When CaAlSbTe in P6_3mc is calculated with r²SCAN+rVV10, the net magnetic moment μ is 0.00 μ_B/atom.
We ran r2SCAN on LaYMgTeSe3 in Pnma and found that its formation energy per atom is -1.89 eV atom⁻¹.
When a substitutional phosphorus impurity at the sulfur site (P(S)) in SrCuZnGaS4 in I-4 is calculated with r²SCAN, against HSE06's band edges, the deepest defect energy level (above the VBM or below the CBM, whichever is closer) is 0.95 eV, the acceptor CTL w.r.t. VBM is 0.95 eV, the classical energy barrier to non-radiative capture at the defect is 0.94 eV and the acceptor PL peak energy is 0.96 eV.
We ran PBEsol on TaCoSi in Pnma and found that its bulk modulus K is 251 GPa.
When CaZn2As2 in P-3m1 is calculated with r²SCAN+rVV10, the modulus of rigidity (G) is 42 GPa and the Young modulus is 104 GPa.
When the Hf10Ga7(2-1-12) surface in P-31m is calculated with r2SCAN, the surface energy per unit area is 1.75 J/m2.
When BaCeO2(O2) in P42/mmc is calculated with HSE06, the calculated E_gap is 3.68 eV.
We ran r²SCAN+U on hexagonal perovskite barium nickelate and found that its modulus of rigidity (G) is 29.6 GPa and its Young modulus is 80.8 GPa.
When NiCu4Zn in C2 is calculated with r2SCAN, the formation energy per atom is -0.05 eV atom⁻¹.
When the (10-13) surface of MgScTa2N4 in P-3m1 is calculated with r2SCAN, the work function is 3.36 eV.
We ran r2SCAN on Hf3SnO8 in Cmmm and found that its ion-clamped dielectric constant is 4.28, its min. optical phonon freq. (Γ point) is 89 cm-1 and its maximum zone-center phonon frequency with LO-TO splitting is 792 cm-1.
When the (110) surface of Li3IrPd4Cd4In4 in P-43m is calculated with r2SCAN, the r2SCAN molecular adsorption energy of CH4 is -0.06 eV.
We ran r2SCAN on NdMg2 in Fd-3m and found that its formation energy per atom is -0.13 eV atom⁻¹.
When the Al3F11(0 1 0) surface in C2/c is calculated with r2SCAN (remark: may be polar), the surface energy per unit area is 1.13 J/m2.
We ran r2SCAN on Ni4GaGe in Pmn21 and found that its ρ is 9.13 g/cm³, its formation energy with respect to competing phases is -3 meV per atom, its cohesive energy is 4.53 eV atom⁻¹ and its total DOS at the Fermi energy is 0.35 per eV per atom.
When K3NbTeS3 in P1 is calculated with HSE06, the calculated minimum direct band gap is 2.50 eV.